oxygen interstitial close to the amorphous Al2O3/amorphous InGaZnO4 interface, 2.3 Å into the amorphous InGaZnO4 from interface 1, bonded to 2 O at charge +2, bonded to 2 Ga + 1 Zn at charge -2 by HISS (remark: one site in one model; shallow levels aren't counted; includes a wider rearrangement of the stack; the defect moves or rebonds away from this site) -> stable charge with the Fermi level at the VBM of amorphous InGaZnO4 2 e, stable charge with the Fermi level at the CBM of amorphous InGaZnO4 -2 e
an O vacancy with added H near the interface of amorphous SiO2 on amorphous InGaZnO4 (model 2), 5.7 Å into the amorphous SiO2 from interface 1 by HISS (remark: one site in one model; shallow levels aren't counted; the passivant doesn't stay bonded at the defect; its depth differs with its charge) -> stable charge with the Fermi level at the VBM of amorphous InGaZnO4 3 e, stable charge with the Fermi level at the CBM of amorphous InGaZnO4 1 e